Computed values

formula & symmetry & case & functional & remark & result & measured \\
\hline
MnFeCoGa & I-4m2 & 3 + 3 superlattice & PBEsol & doubtful & energy of formation -0.15 eV per atom & - \\
Ni3Cd & P6_3/mmc & - & rev-vdW-DF2 & doubtful: it includes the strain energy of another functional's geometry & energy of formation 0.10 eV per atom & - \\
Mg2TaPt3 & P4/mmm & - & TM & - & theoretical band gap 0.00 eV & - \\
LuNiAl2 & Cmcm & - & PBEsol & - & density of states within about 0.4 eV of the Fermi level 0.429 states/eV per atom & - \\
ScBi & P6_3/mmc & - & MACE-MPA-0 (machine-learned potential) & - & volume 27.5 Å³ per atom & - \\
Fe2CoPt2Ni & P4mm & - & r2SCAN & - & net moment 1.62 μB per atom & - \\
PbCdSTe & R3m & - & M06-SX & - & theoretical band gap 1.26 eV & - \\
orthorhombic perovskite KNbO3 & - & - & HSE06 & - & lattice constant a 3.946 Å; lattice constant b 5.714 Å; lattice constant c 5.746 Å; density 4.615 g/cm³; mean distance to the nearest neighbour 2.057 Å; mean distance from K to its 12 nearest neighbours 2.842 Å & a = 4.007 Å (perovskite, on the paper's own axes), density 4.621 g/cm³ (orthorhombic, single crystal) \\
Zr8FeNiCo2 & P422 & 1 + 1 superlattice & LDA & doubtful: it includes the strain energy of another functional's geometry & energy of formation -0.25 eV per atom & - \\
Sr2Pt4SnGeSi2 & P21/m & 2 + 2 superlattice & PBEsol & - & volume 19.5 Å³ per atom & - \\
Fe2CoNi4W & P4/mmm & 1 + 1 superlattice & HSE06 & - & theoretical band gap 0.00 eV & - \\
Y3PSbAs & Pmmn & 2 + 2 superlattice & PET-OMAD-S (machine-learned potential) & - & volume 24.7 Å³ per atom & - \\